- β-Si3N4 (P63/m), C on Si's site, charge 0, Cs symmetry: RPBE at r2SCAN's lattice mean separation of the defect's carbon atom from 4 neighbouring nitrogen atoms 1.533 angstrom
- AlN, substitutional C impurity at the Al site, charge state +1, C_3v symmetry: RPBE at r2SCAN's lattice mean separation of the defect's carbon atom from 4 neighbouring nitrogen atoms 1.574 angstrom